Simulation summary

Within DFT (r2SCAN), LiCu4Sb (F-43m) is found to have a volume of 13.9 Å³/atom. NaLiTe (Pnma, #62) was studied in r²SCAN+rVV10, where its bulk modulus equals 27 GPa.